Simulation summary

According to HSEsol, WIr$_4$Ag$_3$ [I4/mmm, No. 139] has a computed band gap E$_g$ of 0.00 eV.

According to PET-OMat-S (machine-learned potential), Ca$_2$Mg$_3$Cu$_2$ [C2/m, No. 12] has a volume per atom of 22.9 Å³ per atom.